DFT results

Task: estimate the DFT-r2SCAN result for the (11-23) face of Hf2NiAl3 intermetallic (space group No. 166).
Answer: workfunction 4.1 eV

Task: estimate the DFT-r2SCAN result for scandium arsenide(10-10) (space group No. 194).
Answer: workfunction 4.9 eV

Task: estimate the DFT (LDA) result for WGeAs(001) (space group No. 12).
Answer: workfunction 5.2 eV

Q: What does r2SCAN+rVV10 give for the (001) surface of Ti2V2C3 (space group C2/m)?
A: The workfunction is 3.8 eV.

Task: estimate the DFT-r2SCAN result for the (411) face of MnPt8 intermetallic (space group No. 139).
Answer: workfunction 5.4 eV

Q: What does DFT-r2SCAN give for the (331) face of HfZrTc2 intermetallic (space group No. 225)?
A: The workfunction is 4.0 eV.

Task: estimate the DFT-PBEsol result for the (112) face of Nb3Cu2 intermetallic (space group No. 139).
Answer: workfunction 4.2 eV

Task: estimate the DFT-r2SCAN result for the (102) face of niobium tungsten silicide (Nb4WSi3) (space group No. 140).
Answer: workfunction 4.2 eV